Calculated properties

HSE12s run on tetragonal LaMo₂Si₂C in P4/mmm (remark: without LO-TO splitting) finished: highest zone-center phonon = 529 cm⁻¹
PBEsol run on hexagonal CeSH in P6₃/mmc finished: density of states within about 0.2 eV of the Fermi level = 2.010 states/eV per atom, spin polarisation near the Fermi level = 88.30 %, largest spin moment on one atom = 0.751 μB
r²SCAN run on rhombohedral Ga₅N₂As₂Sb in R3m, ε_biax = +2% in the (0001) plane finished: volume = 19.6 Å³ per atom
MACE-MPA-0 (machine-learned potential) run on hexagonal Ni₃GaSi₂ in P6/mmm finished: formation energy = -0.46 eV per atom
PBEsol run on tetragonal BaMgIn₃ in I4̄m2, ε_biax = -1% in the (001) plane (remark: without LO-TO splitting) finished: highest zone-center phonon = 201 cm⁻¹
HSE06 run on TaRu2 in P-6m2 (remark: without LO-TO splitting) finished: highest zone-center phonon = 259 cm⁻¹
PET-OMAD-S (machine-learned potential) run on Ag2HgSnS2Te2 in Fmm2 finished: formation energy = -0.14 eV per atom
rVV10 run on hexagonal YFI₂ in P6₃/mmc finished: lowest optical phonon at the zone centre (negative if imaginary) = 17.37 cm⁻¹
PBEsol run on Cs2NaRhF6 in Fm-3m, +4.5% biaxial strain in the (001) plane finished: static dielectric constant = 12.3
r²SCAN run on tetragonal Au₄Ag₂ZnCd in I4/mmm, uniaxial strain ε = +3% along [110] finished: volume = 17.4 Å³ per atom
r2SCAN+D4 run on hexagonal Ca₃BSbO₃ in P6₃/mmc (remark: without LO-TO splitting) finished: highest zone-center phonon = 1279 cm⁻¹
vdW-DF-cx run on rhombohedral Ti₄ZrMo₃C₄ in R3m (remark: doubtful: it includes the strain energy of another functional's geometry) finished: formation energy = -0.46 eV per atom